Calculated properties

We ran DFT-r2SCAN on LaMg2Sn (P4/mmm) and found that its states at the Fermi level is 0.41 per eV per atom.

We ran DFT-r2SCAN on Sc3Zr3TiN8 (R-3m) and found that its states at the Fermi level is 0.12 per eV per atom.

We ran DFT-r2SCAN on LaY4Rh5 (P4/mmm) and found that its states at the Fermi level is 0.45 per eV per atom.

When Pd2RuTe6 (Pnnm) is calculated with r2SCAN+rVV10, the states at the Fermi level is 0.36 per eV per atom.

When Sr4ZnGa3 (Imm2) is calculated with DFT-r2SCAN, the states at the Fermi level is 0.90 per eV per atom.

We ran DFT-r2SCAN on Mg2ZrIn (P4/mmm) and found that its states at the Fermi level is 0.46 per eV per atom.

We ran DFT-r2SCAN on BaLaPt4Ge4 (Pm) and found that its states at the Fermi level is 0.48 per eV per atom.

We ran DFT-r2SCAN on Ca2La3Ni2 (C2/m) and found that its states at the Fermi level is 0.57 per eV per atom.